1. hexagonal magnesium diboride: GGA-PBE net spin moment 0.00 μB/atom
2. KGe3AsS5 (space group No. 1): r²SCAN+rVV10 net spin moment 0.00 μB/atom
3. PdSe6Br2 (space group No. 2): r²SCAN+rVV10 net spin moment 0.00 μB/atom
4. yttrium monoaluminate (YAlO3) (space group No. 140): r2SCAN meta-GGA net spin moment 0.00 μB/atom
5. MgI2 (space group Pnnm): r²SCAN+rVV10 net spin moment 0.00 μB/atom
6. SiO2 (space group Imma): HSE06 hybrid DFT net spin moment 0.00 μB/atom
7. Mn3Al (space group No. 225): r2SCAN meta-GGA net spin moment 0.94 μB/atom
8. UTa4Si3 (space group No. 12): GGA-PBE net spin moment 0.00 μB/atom
9. SrCaFe4As4 (space group No. 65): r2SCAN meta-GGA net spin moment 0.00 μB/atom
10. PbAu2O4 (space group No. 88): r2SCAN meta-GGA net spin moment 0.00 μB/atom
11. Li2InGa (space group No. 194): r2SCAN meta-GGA net spin moment 0.00 μB/atom
12. LuNi4BeSb (space group F-43m): r2SCAN meta-GGA net spin moment 0.11 μB/atom
13. PbPtF6 (space group No. 148): GGA-PBE net spin moment 0.00 μB/atom
14. MnOF (space group Cmmm): r²SCAN+rVV10 net spin moment 0.00 μB/atom
15. MnCrSbO6 (space group No. 113): r²SCAN+U net spin moment 0.67 μB/atom
16. LaPt2Cu3 (space group No. 191): r2SCAN meta-GGA net spin moment 0.00 μB/atom
17. La4Mg2PdZn3 (space group No. 71): r2SCAN meta-GGA net spin moment 0.00 μB/atom
18. NbMo2CoB3 (space group No. 63): r2SCAN meta-GGA net spin moment 0.10 μB/atom
19. MgHfN2 (space group I41/amd): HSE06 hybrid DFT net spin moment 0.00 μB/atom
20. Hf5GaSb2 (space group No. 140): GGA-PBE net spin moment 0.00 μB/atom
21. Th3Co2Ge7 (space group Cmmm): r2SCAN meta-GGA net spin moment 0.00 μB/atom
22. SrIr2Sn2 (space group No. 129): r2SCAN meta-GGA net spin moment 0.00 μB/atom
23. CsRbCr2Br6 (space group No. 7): r²SCAN+rVV10 net spin moment 0.00 μB/atom
24. BaAgO2Br (space group Cmcm): r²SCANh net spin moment 0.00 μB/atom